Calculated properties

Gd4Cr4O11 (P1, No. 1); r2SCAN+U; nearest neighbours (Cr–O) 1.97 Å; nearest neighbours (Gd–O) 2.25 Å
BaSrCa2Rh (P4/mmm, No. 123); DFT-r2SCAN; nearest neighbours (Ca–Rh) 2.87 Å; nearest neighbours (Sr–Rh) 2.98 Å; nearest neighbours (Ba–Sr) 4.06 Å
C2H12F6N2Si (Pnnm, No. 58); r2SCAN+rVV10; nearest neighbours (N–H) 1.03 Å; nearest neighbours (H–C) 1.09 Å; nearest neighbours (Si–F) 1.70 Å
YPa2S3 (I4/mmm); DFT-r2SCAN; nearest neighbours (Y–S) 2.71 Å; nearest neighbours (Pa–S) 2.75 Å
Zr4CoNiSb2 (Pm); DFT-r2SCAN; nearest neighbours (Ni–Sb) 2.59 Å; nearest neighbours (Zr–Co) 2.62 Å; nearest neighbours (Co–Sb) 2.64 Å; nearest neighbours (Zr–Ni) 2.71 Å
ScPtAlSi (Cmc21, No. 36); DFT-r2SCAN; nearest neighbours (Pt–Si) 2.47 Å; nearest neighbours (Pt–Al) 2.53 Å; nearest neighbours (Sc–Pt) 2.76 Å
RhPt2Au (P4/mmm, No. 123); DFT-r2SCAN; nearest neighbours (Rh–Pt) 2.73 Å; nearest neighbours (Au–Au) 2.79 Å
Co(N2H5)2(SO4)2 (P-1); r2SCAN+U+rVV10; nearest neighbours (N–H) 1.02 Å; nearest neighbours (S–O) 1.48 Å; nearest neighbours (Co–O) 2.09 Å